{"formula": "ZrTi₃Si₃Ge", "sg": "Pm", "xc": "PW91", "calculated band gap [eV]": 0.0}